reaction MoCp(CO)2(NO)* → MoCp(CO)(NO)* + CO* on Mo(110) precovered with 9.1 CO per nm², 1.75 nm² cell by harmonic transition-state theory on rev-vdW-DF2 (remark: this method missed its lab check on clean surfaces' barriers; the barrier may be too high, as the path starts above the reactants' lowest state; any barrier to entering the layer is left out; may be too fast, as any rise to the separated fragments isn't counted) → common logarithm of the reaction probability per surface collision from the gas phase at 300 °C, layer blocking not included 0.0